PdAuAl₂ [P4/mmm] / r²SCAN+rVV10 (remark: doubtful: it includes the strain energy of another functional's geometry) / energy relative to the P-3m1 structure: -111.9 meV/atom
ZnAs₂ [I4₁22] / DFT-HSE06 (remark: doubtful: it includes the strain energy of another functional's geometry) / energy relative to the P-3m1 structure: -298.0 meV/atom